Calculated properties

Q: What does HSE06 give for F on O's site in amorphous InGaZnO4 (cooled at 270 K/ps) (at an O site originally bonded to Zn at 1.93 Å, In at 2.06 Å, In at 2.13 Å) (remark: a learned potential made the glass; not checked against measurements; one site in one model)?
A: The Fermi level, counted upwards from the conduction band minimum, at which the ion takes two electrons and parts into a neutral O vacancy and a distant ion (charge +1) is 0.80 eV.